First-principles data

FeCrO4F in C2/c by r2SCAN+U → bulk modulus 44 GPa
intermetallic Sc3Au2Zn in P4/mmm by r2SCAN meta-GGA → bulk modulus 102 GPa
intermetallic La10In3Sn3 in P-62m by r2SCAN meta-GGA → bulk modulus 44 GPa
intermetallic ScPtAuIn in F-43m by r2SCAN meta-GGA → bulk modulus 136 GPa
strontium scandium sulfide (SrSc2S4) in Cmcm by r2SCAN meta-GGA → bulk modulus 75 GPa
intermetallic YNi2Cu in R-3m by r2SCAN meta-GGA → bulk modulus 135 GPa
intermetallic Ca5Ag4Zn in P4/mmm by r2SCAN meta-GGA → bulk modulus 40 GPa
CuAuAl2 in Pmm2 by r2SCAN meta-GGA → bulk modulus 123 GPa